{"formula": "Cu", "sg": "Fm-3m", "case": "Ru-F complex formed by replacing two Cu atoms with one Ru and one F, 108-site supercell, 2.90 Å apart, on lattice sites 2.53 Å apart, sharing no host neighbours", "xc": "RPBE on rescaled r2SCAN geometries", "remark": "the same calculation in r2SCAN missed its lab check on indium's pairs in Cu and Ag", "E_b (positive if bound) [eV]": -0.193}
{"formula": "one Ti atom on free-standing monolayer 1T-PtSe2 with one Se vacancy in the upper face", "xc": "rev-vdW-DF2 on r2SCAN+rVV10 geometries", "remark": "the same calculation in r2SCAN+rVV10 missed its lab check; a lower state that displaces an atom of the sheet isn't counted", "binding energy at the global-minimum site with respect to the free atom, positive if bound [eV]": 6.36}